First-principles data

Zn replacing Sn in tetragonal rutile stannic oxide (defects of charge -2 at 1 × 10²⁰ cm⁻³, no scattering by free electrons or holes) was studied in r²SCAN + T-matrix and Boltzmann transport (remark: this method missed its lab check on dopants that give free carriers; the defect's scattering is probably a little low; the change in the bonds probably reaches beyond the atoms calculated), where its lattice thermal conductivity perpendicular to the c axis at room temperature equals 34.4 W/m-K and its κph(300 K) along c equals 48.9 W/m-K.
Within r²SCAN+rVV10 with PBEsol's Born charges and ε∞, RP Sr4Hf3O10 (stress-free, space group P21/c, the ideal Ruddlesden-Popper cell's axes a ≤ b, single domain at 0 K and fixed strain) (remark: the Ruddlesden-Popper cell can't hold tilts that may lower it) is found to have a lowest principal static dielectric constant of 18.9, a second-largest eigenvalue of the total (electronic + ionic) dielectric tensor of 23.8 and an ε_static (largest eigenvalue) of 32.1.
the gas-phase dissociation LaCp3 → LaCp2 + Cp was studied in PBE0-D3(BJ)//ωB97X-D3(BJ) (remark: not checked against measurements), where its bond dissociation energy (BDE) at 0 K equals 4.09 eV.
Within DFT (r2SCAN), an O atom (bonded to 2 Ga and 2 Zn; to 1 In, 1 Ga and 1 Zn without the defect; 3.38 Å from the defect) at interstitial H (charge -1; as a hydroxyl; nearest metals Zn at 2.4 Å, Zn at 2.4 Å, Zn at 2.5 Å, In at 2.7 Å and Ga at 2.8 Å) in non-crystalline InGaZnO4 (remark: not checked against measurements; a learned potential made the glass; metals trap two of the electrons, and in HSE06 such forms are almost never as stable as charge +1; includes a lasting rearrangement of the glass; without the cell's charged background, about 0.2 eV higher per unit of positive charge; with the core hole its sign may differ) is found to have an initial-state O 1s binding energy relative to the average for oxygen in the defect-free film of -0.34 eV and an O 1s BE shift (initial state only, same atom, defective minus pristine) of 0.00 eV.
Within PBEsol ΔSCF on r²SCAN+rVV10 geometries, a surface O atom (bonded to H and 2 Al, and to Ti of the adsorbate; donating 2 H bonds to O; level with the adsorbate-free surface's top heavy atom; one of 3 alike) beside intact adsorbed TiI4 on hydroxylated α-Al2O3(0001), with 15.3 bridging OH per nm² (coverage 0.73 per nm²) (remark: its lab check passed, but had no case like this) is found to have an O 1s BE (vs. E_vac of the adsorbate-free surface, one-point calibration to experiment) of 535.93 eV and an O 1s binding energy shift relative to the substrate peak of 1.59 eV.
Within PBE0-D3(BJ), the gas-phase reaction SiCl3(O2CH) → SiCl3 + O2CH (remark: not checked against measurements) is found to have a bond dissociation enthalpy at 298 K of 452.2 kJ mol⁻¹ and a reaction entropy at 298 K and 1 bar of 178 J/(mol K).
Within ωB97X-D3(BJ), the TS for the gas-phase reaction of MoOF4 with HOSiH2OSiH2OH to give MoO(OSiH2OSiH2OH)F3 and HF (singlet path; second reactant: a molecular model of a pair of neighbouring silanols; surface modeled: silica) is found to have a Mo-F distance (breaking bond) of 2.20 angstrom, a Mo-F Mayer bond order (breaking bond) of 0.41, a H-O distance (breaking bond) of 1.17 angstrom, a H-O Mayer bond order (breaking bond) of 0.48, a forming Mo–O bond length of 2.03 angstrom and a Mayer bond order of the developing molybdenum–oxygen bond of 0.65.
aqueous Si-O scission with HF as the etching species (SiF3-OSi(OH)3 cluster for SiO2) (microsolvated by 3 extra waters, 1 mol/L etchant, associative route) was studied in r²SCAN-D4/SMD//B3LYP-D4 (remark: this method missed its lab check), where its activation free energy at 25 °C (largest rise from the reactants or any earlier minimum) equals 28.3 kJ mol⁻¹ and its log10 of the Eyring rate constant per bond (s⁻¹) at 25 °C and 1 M etchant equals 7.8.
One H2 molecule in glassy Si3N4 was studied in transition-state theory on r²SCAN+rVV10 (remark: not checked against measurements; a learned potential made the glass; for the intact gas, which may also react with the glass; uncertain by an order of magnitude or more; a real film may be far more permeable; in some cells the gas reacts beyond the saddle), where its log10 permeability in mol/(m s Pa) at 25 °C (dilute-gas limit, median of 5 cells) equals -63.1, its log10 permeability in mol/(m s Pa) at 200 °C (dilute-gas limit, median of 5 cells) equals -44.7, its log10 permeability in mol/(m s Pa) at 400 °C (dilute-gas limit, median of 5 cells) equals -35.5 and its log10 permeability in mol/(m s Pa) at 900 °C (dilute-gas limit, median of 5 cells) equals -26.1.
an isolated Ru adatom at the B-type step of Ru(0001), triangular microfacet, with every third step-edge site occupied by Mg was studied in r²SCAN+rVV10 (remark: this method missed its lab check on metal adatoms; the adatom is metastable, as it's lower once it enters or rearranges the surface; the program warned about an electronic state; functionals disagree on its spin; the slab's magnetism may be an artefact; the added element's arrangement is assumed), where its E_ads(step foot) relative to the gas-phase atom (negative = exothermic) equals -5.846 eV.
Within rev-vdW-DF2, SiF3N(CH3)2 adsorbed on Si-terminated HfSi(210) (axes b < c < a) (remark: this method missed its lab check on binding energies) is found to have an adsorption Gibbs free energy ΔG_ads(T, p) at T = 200 °C and p = 10 Pa, harmonic approximation of 0.49 eV, an adsorption Gibbs free energy ΔG_ads(T, p) at T = 300 °C and p = 10 Pa, harmonic approximation of 0.77 eV and an adsorption Gibbs free energy ΔG_ads(T, p) at T = 400 °C and p = 10 Pa, harmonic approximation of 1.05 eV.
S replacing N in monoclinic Al7BN8 in Cm (ordered alloy, substitution at a 2a site surrounded by 1 boron and 3 aluminum atoms on average 1.83 Å away, atoms exchanged with the pure elemental phases) was studied in rev-vdW-DF2 with HSE06 band edges (remark: a lower state may be missing; not converged with the cell's size; not checked against measurements), where its E_form (EF at midgap) equals 2.02 eV and its most stable charge state with the Fermi level at midgap equals 1 e.
CHNC* → CH* + CN* on Ni-terminated δ-Ni2Si(100) (lattice parameters b < a < c) was studied in r²SCAN+rVV10//rev-vdW-DF2 (remark: not checked against measurements), where its reaction energy with each species adsorbed separately equals -0.76 eV.
the gas-phase reaction Hf(CH3O)3Cp + SiH(NH2)3 → HfH(CH3O)2Cp + Si(NH2)3(OCH3) (second reactant: a molecular model of a hydride on nitride; surface modeled: silicon nitride) was studied in r²SCAN-D4//ωB97X-D3(BJ) (remark: not checked against measurements), where its molar reaction enthalpy ΔrH at T = 298 K equals 34.2 kJ mol⁻¹.
Within RPBE//r²SCAN+rVV10, the reaction NiCl2* → Ni vacancy + NiCl2(g) at a top Ni atom (originally bonded to 5 F) on NiF2 (110) (1.20 nm² surface cell) (remark: not checked against measurements; a state may be metastable) is found to have a desorption energy of the volatile etch product of 1.28 eV.
the dissociation of adsorbed CF2O into adsorbed CF2 and O on Rh(111) was studied in harmonic transition-state theory on optB88-vdW//rev-vdW-DF2 (remark: the same calculation in rev-vdW-DF2 missed its lab check on barriers), where its log10 k_fwd (s⁻¹) at 200 °C equals 3.3, its log10 k_fwd (s⁻¹) at 300 °C equals 5.0, its log10 k_fwd (s⁻¹) at 400 °C equals 6.3, its log10 of the reverse reaction rate per site in s⁻¹ at unit coverages and 300 °C equals 3.9 and its reactive sticking coefficient at 300 °C (log10) equals -7.0.
Within BEEF-vdW on rescaled rev-vdW-DF2 geometries, one I-for-Si substitution 4.6 Å deep in NiSi2(111) with Si termination (remark: the same calculation in rev-vdW-DF2 missed its lab check on pure metals) is found to have an E_f(I_Si) vs. HI(g) − 0.5 H2(g) and solid Si of 4.04 eV.
An O atom (bonded to 1 In and 2 Zn; 3.55 Å from the defect) at an O vacancy (charge +2; the missing O was bonded to 2 In and 2 Zn; nearest metals In at 2.4 Å, Zn at 2.7 Å, In at 2.8 Å, Zn at 3.2 Å and In at 3.6 Å) in amorphous In-Ga-Zn oxide (In:Ga:Zn = 2:1:2) was studied in DFT (r2SCAN) (remark: not checked against measurements; a learned potential made the glass; includes a lasting rearrangement of the glass; without the cell's charged background, about 0.2 eV higher per unit of positive charge; with the core hole its sign may differ), where its initial-state O 1s binding energy relative to the average for oxygen in the defect-free film equals -0.21 eV and its O 1s BE shift (initial state only, same atom, defective minus pristine) equals -0.10 eV.
Within optB88-vdW//rev-vdW-DF2, CoCp adsorbed on Co/Si-terminated CoSi(100) (remark: the same calculation in rev-vdW-DF2 missed its lab check) is found to have a formation energy relative to Co(s), CH4(g) and H2(g) of 4.30 eV.
Within hybrid DFT (HSE06), B replacing Si adjacent to an O monovacancy in hafnon (hafnium orthosilicate) (ground-state structure at each charge state q) (remark: the supercell may bias an open shell's anisotropy; not checked against measurements) is found to have a (+1/0) charge transition level above the VBM at -1.5% hydrostatic volume change of 4.887 eV, a (+1/0) charge transition level above the VBM at +1.5% hydrostatic volume change of 4.905 eV, a (+1/0) charge transition level above the VBM at -2% biaxial strain in the (001) plane of 4.840 eV, a defect level E(+1/0) − Ev in the most stable orientation, uniaxially stressed along [100] to -1% strain of 4.924 eV and a defect level E(+1/0) − Ev in the most stable orientation, uniaxially stressed along [100] to +1% strain of 4.953 eV.
Zn on a lattice site adjacent to F at an interstitial site in diamond cubic silicon (charge 0, spin 1/2, about Cs symmetry, nucleus: Si with 4 Si at 2.35 to 2.36 Å, 6.09 Å from the atom with the most spin, mean of 2 alike) was studied in PBEsol on HSE06 geometries (remark: the isotropic part lacks core polarization), where its isotropic part of the ²⁹Si hyperfine tensor equals -7.71 MHz and its A_dip(²⁹Si) (A∥ = A_iso + 2A_dip) equals -3.35 MHz.
A Ga monovacancy in CuAu-I ordered GaInAs2 in P-4m2 (In and Ga in alternate (001) planes (the real alloy is mostly random), charge -3, atom: In with 4 As at 2.59 to 2.66 Å, 4.1 Å from the defect) was studied in PBEsol ΔSCF on r²SCAN geometries (remark: such values missed their lab check, which had only other elements; one k-point can split like atoms by about 0.3 eV), where its In 3d core-electron binding energy shift (ΔCEBE) relative to the pristine lattice equals -0.70 eV.
Within r²SCAN+rVV10//rev-vdW-DF2, CH3O on CsCl-type RuSi(110) terminated by both Ru and Si (remark: the same calculation in rev-vdW-DF2 missed its lab check) is found to have a formation energy referenced to gas-phase CH4, H2O and H2 of 0.73 eV.
Si-O cleavage by aqueous acetic acid in a Si(OH)2F-OSiH3 cluster representing SiO2 (microsolvated by 3 extra waters, 1 mol/L etchant, associative route) was studied in PBE0-D3(BJ)/SMD//B3LYP-D4 (remark: this method missed its lab check), where its Gibbs energy change ΔG for forming the prereaction complex from the separated reactants at 25 °C equals 9.6 kJ mol⁻¹, its Gibbs free energy of the first intermediate (adduct) relative to the separated reactants at 25 °C equals 48.5 kJ mol⁻¹, its relative Gibbs energy of the adduct INT2 (25 °C, separated reactants as zero) equals 67.5 kJ mol⁻¹, its relative Gibbs energy of TS3 (Si-O scission, 25 °C, separated reactants = 0) equals 79.8 kJ mol⁻¹ and its ΔGPC relative to isolated reactants (T = 25 °C) equals 42.2 kJ mol⁻¹.
the reaction Mo((CH3)3CN)2(N(CH3)2)2* → Mo((CH3)3CN)2(CH3NCH2)(N(CH3)2)* + H* on Si-terminated tetragonal MoSi2(112) was studied in RPBE//rev-vdW-DF2 (remark: the surface itself rearranges; the barrier may be far too high, as the path may not begin at the reactant's lowest pose), where its activation energy from the adsorbed reactant equals 2.11 eV and its apparent activation energy relative to the gas-phase reactant equals 2.05 eV.
CH2 adsorbed on the Si-terminated TiSi(210) surface (b < c < a) was studied in rev-vdW-DF2, where its d(C_ads–Si_surf), shortest equals 1.89 angstrom, its d(C_ads–Ti_surf), shortest equals 2.18 angstrom and its largest C-H bond length inside the adsorbate equals 1.12 angstrom.
gaseous Sn(CF3) (name: (trifluoromethyl)tin) was studied in ωB97M-V without VV10//ωB97X-D3(BJ) (remark: not checked against measurements), where its isotropic static electronic polarizability equals 9.26 Å^3.
the gas-phase addition pathway from CrO2Cl2 + H2O to CrO(OH)2Cl2 was studied in PW6B95-D3(BJ)//ωB97X-D3(BJ) (remark: not checked against measurements), where its enthalpy of the singlet transition state relative to the separated reactants at 298 K equals 131.7 kJ mol⁻¹.
Within r²SCAN+rVV10, a free-standing (010) film of 6 cation layers cut from monoclinic (P21/c) ZrO2 (2×1 cell, bare) (remark: the same calculation in HSE06 missed its lab check; the k-mesh can miss a band edge) is found to have a bulk-referenced ionization potential (average of the two surfaces) of 8.08 eV.
Within DFT (r2SCAN), an O atom (bonded to 1 In, 1 Ga and 1 Zn; 3.44 Å from the defect) at interstitial H (charge +1; as a hydroxyl; nearest metals Ga at 2.4 Å, Ga at 2.6 Å, In at 2.8 Å, Zn at 3.1 Å and In at 3.3 Å) in amorphous In-Ga-Zn-O (In:Ga:Zn = 1:1:2) (remark: such values missed their lab check; a learned potential made the glass) is found to have a ¹⁷O quadrupole coupling constant (C_Q) of 4.07 MHz and an electric field gradient asymmetry parameter of 0.80.
One H2 molecule in SiOₓ (amorphous, x = 1.5, cell formula Si44O66) (at one supercell's bottleneck, ringed by 8 Si and 6 O atoms and centred 2.05 Å from the nearest atom of the empty host, with a closest H–O contact of 2.05 Å) was studied in r²SCAN on r²SCAN+rVV10 geometries (remark: not checked against measurements; the glass is a bond-switching model), where its Ea for permeation (highest transition state on the easiest route through the glass vs. the free gas) equals 0.58 eV and its bottleneck energy of the easiest diffusion path through the glass, relative to the most stable site equals 0.62 eV.
Within r²SCAN+rVV10, the reaction H* + H* → H2(g) (recombinative desorption) at the two atoms of one dimer (Si-H and Si-H) on H-passivated Si0.25Ge0.75(001)-(2×1) strained to the Si lattice constant (−3.0%) (2.36 nm² surface cell) (remark: one random arrangement of the alloy) is found to have a R(H-H) in the transition-state geometry, new bond of 0.98 angstrom, a TS bond length of the shorter of the two Si–H bonds that are cleaved of 1.68 angstrom, a TS bond length of the longer of the two Si–H bonds that are cleaved of 2.09 angstrom and a lower limit of the transition-state imaginary frequency of 901 cm-1.